Simulation summary

Task: estimate the PBEsol result for Ba3Ti2S6 in I4/mmm (-0.5% biaxial strain in the (001) plane).
Answer: net magnetization 0.00 μ_B/atom

Task: estimate the AM05 result for orthorhombic AlCuNiPt in Pmmm, No. 47 (in the unit cell of AgPtCuAl).
Answer: net magnetization 0.00 μ_B/atom

Q: What does LDA+SOC give for orthorhombic Co₄Ni in Immm, No. 71?
A: The net magnetization is 1.39 μ_B/atom.

Q: What does PBEsol give for triclinic As₂CuMn₂O₈ in P-1, No. 2?
A: The net magnetization is 0.69 μ_B/atom.

Q: What does HSE06 give for rhombohedral CrF₆Zn in R-3, No. 148 (uniaxial strain ∥ [0001]: +2.4%, transverse dimensions constant)?
A: The net magnetization is 0.25 μ_B/atom.

Q: What does HSE06 give for rhombohedral CoI₆Na₂Sn in R3, No. 146 (remark: doubtful: the run may have ended in a false, metastable or unconverged electronic or spin state)?
A: The net magnetization is 0.17 μ_B/atom.

Task: estimate the HSE06 result for tetragonal CoMnSe₂ in P-4m2, No. 115 (remark: doubtful).
Answer: net magnetization 0.50 μ_B/atom

Task: estimate the r2SCAN result for tetragonal Co₇Mn in P4/mmm, No. 123.
Answer: net magnetization 1.51 μ_B/atom